Calculated properties

- δ-AuSn (P63/mmc): DFT (r2SCAN) pressure derivative of the highest mode frequency 3.9 cm-1/GPa, mode Grüneisen parameter γ(ω_max) 2.20, min. Grüneisen γ (modes ≥ 50 cm-1) 1.9, K 85 GPa
- tetragonal B2FeTa2 (#127): DFT (r2SCAN) pressure derivative of the highest mode frequency 3.3 cm-1/GPa, mode Grüneisen parameter γ(ω_max) 1.20, min. Grüneisen γ (modes ≥ 50 cm-1) 1.1, K 271 GPa
- TiVO4 (Cm): r2SCAN+U pressure derivative of the highest mode frequency 1.6 cm-1/GPa, mode Grüneisen parameter γ(ω_max) 0.39, min. Grüneisen γ (modes ≥ 50 cm-1) -0.65, K 167 GPa
- KIO4 (I41/a): DFT (r2SCAN) pressure derivative of the highest mode frequency 4.5 cm-1/GPa, mode Grüneisen parameter γ(ω_max) 0.14, min. Grüneisen γ (modes ≥ 50 cm-1) -0.32, K 26 GPa